{"compound": "Ti2AlN", "space_group": "P63/mmc", "system": "interstitial Fe", "method": "PBEsol on r²SCAN geometries", "magnetic moment of Fe [μB]": 0.69}
{"compound": "gaseous SMe", "system": "name: methanethiyl radical", "method": "CCSD(T)//ωB97X-D3(BJ)", "remark": "not checked against measurements", "adiabatic ionization energy (the cation is rearranged) [eV]": 7.87}
{"compound": "a-InGaZnO (In:Ga:Zn = 10:1:1)", "system": "O atom (bonded to 3 In and 1 Ga; 3.25 Å from the defect) at an O vacancy (charge +2; the missing O was bonded to 2 In and 1 Ga; nearest metals Ga at 1.3 Å, In at 2.4 Å, In at 2.5 Å, Zn at 2.9 Å and In at 3.3 Å)", "method": "DFT (r2SCAN)", "remark": "such values missed their lab check; a learned potential made the glass; includes a lasting rearrangement of the glass", "quadrupole coupling C_Q of ¹⁷O [MHz]": -2.98, "field-gradient asymmetry η": 0.38}
{"compound": "ZB indium(III) phosphide", "system": "hydrogen–nitrogen defect pair (H_i–N_P), charge 0, spin 1/2, about C3v symmetry, nucleus: P with 4 In at 2.56 to 2.59 Å, 4.92 Å from the atom with the most spin, mean of 6 alike", "method": "r²SCAN on HSE06 geometries", "remark": "the isotropic part lacks core polarization", "isotropic ³¹P hyperfine coupling a [MHz]": 6.24, "axial ³¹P hyperfine coupling b (A∥ = a + 2b) [MHz]": 1.78}
{"compound": "iridium monosilicide", "space_group": "#62", "system": "migration of the sulfur interstitial, kick-out of Si by S, highest saddle point for 3D diffusion, S coordinated by 2 Si and 3 Ir", "method": "DFT (r2SCAN)", "vibrational energy ħω of S in the fixed host (lower of two modes across the path) [meV]": 35, "vibrational energy ħω of S in the fixed host (higher of two modes across the path) [meV]": 61}
{"compound": "an N dangling bond (backed by two Si) with added H near the interface of SiO2 on Si3N4 (model 2)", "system": "5.1 Å into the amorphous Si3N4 from interface 1", "method": "DFT (r2SCAN)", "remark": "one site in one model; a lower structure may be missing; not checked against measurements", "passivation reaction energy (negative if exothermic) exchanging atoms with H2 molecules (Fermi level at mid-gap of amorphous Si3N4) [eV]": -1.26}
{"compound": "Ni", "space_group": "Fm-3m", "system": "step along [010] on the (100) surface, unreconstructed, one layer high, from the vicinal (501) surface with terraces 8.7 Å wide, mean over the Ni atoms with 8 neighbours within 2.94 Å", "method": "DFT (PBEsol)", "outward displacement from the bulk site (normal to the vicinal surface) [Å]": -0.06, "mean change in its bond lengths from the bulk [%]": -1.2, "centre of its occupied d states (relative to the Fermi level) [eV]": -1.72, "atomic magnetic moment [μB]": 0.73}
{"compound": "Si3≡C• dangling bond near the Al2O3/4H-SiC(0001) interface", "system": "0.9 Å into the 4H-SiC from interface 2, the C face, (000-1), of 4H-SiC against Al2O3, total charge 0, reaction: C-H → bare C + H on a nearby anion", "method": "r²SCAN + transition-state theory with a kT/h prefactor", "remark": "one path at one site in one model; a higher saddle may be missing; the same calculation in HSE06 missed its lab check", "log10 of the zero-point-corrected forward rate per second (at 125 °C)": -36.6, "log10 of the zero-point-corrected forward rate per second (at 400 °C)": -16.1, "log10 of the zero-point-corrected reverse rate per second (at 125 °C)": 2.1, "log10 of the zero-point-corrected reverse rate per second (at 400 °C)": 6.8}
{"compound": "single TiOI2 sheet adopting the NbOI2 crystal structure", "system": "in a form with the cell's two metals shifted opposite ways, on its own relaxed lattice", "method": "DFT (r2SCAN)", "remark": "not checked against measurements", "energy relative to the polar form [meV per 8-atom cell]": 4.44}
{"compound": "w-aluminium nitride", "system": "nitrogen–hydrogen defect pair (N_i–H_i), charge +1, C1 symmetry, local vibrational mode: the highest of 4, mainly a stretch of N-H", "method": "HSE06 at r²SCAN's lattice", "harmonic wavenumber [cm-1]": 3228}
{"compound": "O vacancy with added F near the amorphous La2O3/amorphous SiO2 interface", "system": "within non-crystalline La2O3, 2.4 Å from interface no. 1", "method": "HISS", "remark": "one site in one model; includes a wider rearrangement of the stack; not checked against measurements", "binding energy (positive if bound) relative to a free F atom (charge -1 before and after) [eV]": 6.85}
{"compound": "diamond cubic Si", "space_group": "Fd-3m", "system": "Au on Si's site next to Bi on Si's site, charge +1, spin 3/2, about C3v symmetry, nucleus: Si with 3 Si at 2.34 Å and 1 Au at 2.41 Å, 2.41 Å from the atom with the most spin, mean of 3 alike", "method": "r²SCAN on HSE06 geometries", "remark": "the ground state is unsure", "net spin on the atom (in its Voronoi cell) [electrons]": 0.271}